DFT results

Compound, Symmetry, System, Functional, Remark, Result
cubic SbBi3, "Im-3m, #229", -, r2SCAN meta-GGA, doubtful, mean Fermi velocity 10.17 10⁵ m/s
tetragonal Sc4BP2, "I4/mmm, #139", -, DFT (PBEsol), -, density of states within about 0.2 eV of the Fermi level 0.605 states/eV per atom
monoclinic Fe2Pt3Ni2, "Cm, #8", -, optPBE-vdW, -, density of states within about 0.2 eV of the Fermi level 1.059 states/eV per atom; spin polarisation near the Fermi level -48.98 %; largest spin moment on one atom 2.916 μB
tetragonal WRu3NiSi5, "P4mm, #99", -, DFT (PBEsol), without LO-TO splitting, highest zone-center phonon frequency 446 cm-1
tetragonal KGaGeO4, "I-4, #82", "I-4 ordering, 33% unlike pairs", HSE06 hybrid DFT, -, calculated band gap 3.90 eV
orthorhombic aluminium titanate, "Pnnm, #58", at 10 GPa, MS2, -, calculated smallest direct gap 4.228 eV
Ag2Nb2SeS5, Cm, at 3 GPa, MACE-MPA-0 (machine-learned potential), -, volume 19.1 Å³/atom
monoclinic Hf3Zr2CrN6, "P2/m, #10", -, PET-OMat-S (machine-learned potential), -, volume 11.4 Å³/atom
triclinic Sc2Si4O11, "P-1, #2", -, MGGAC, -, calculated band gap 5.03 eV
trigonal NaScW2O8, "P-3m1, #164", -, DFT (PBEsol), -, lowest optical phonon at the zone centre (negative if imaginary) 41.42 cm⁻¹; mean electronic relative permittivity 3.405; onset of strong absorption (10 per μm) 4.376 eV; reflectance at 589 nm 12.41 %; refractive index at 589 nm 2.088; extinction coefficient at 589 nm 0.000
monoclinic C4H3N3, "Pc, #7", +1.5% [001] uniaxial strain, HSE06+BSE, -, binding energy of the lowest direct exciton 2.319 eV; energy of the lowest bright exciton 3.774 eV; refractive index at 589 nm with excitons 1.859
rhombohedral TaSi3C4, "R3m, #160", -, SevenNet-l3i5 (machine-learned potential), -, formation energy -0.13 eV/atom